DFT results

O vacancy with added 2 F near the interface of SiO2 on the polar faces of 4H-SiC, 3.1 Å into the amorphous SiO2 from interface 1, the Si face, (0001), of 4H-SiC against SiO2
functional: HSE06
remark: one site in one model; shallow levels aren't counted; its depth differs with its charge
stable charge across the gap of 4H-SiC: 0.00 e